Calculated properties

At the r²SCAN + Kubo-Greenwood on PBEsol geometries level, randomly placed P atoms on Co sites in Co [P63/mmc] (6.2 per 100 lattice sites, begun with parallel moments, atoms at rest, averaged over directions) (remark: not checked against measurements; functionals differ widely on it; this functional tends to overestimate metals' moments) shows a spin-resolved residual resistivity for spin aligned with the starting magnetization of 91 uOhm cm and a residual electrical resistivity of the down-spin subband alone (initial moments taken as spin up) of 190 uOhm cm.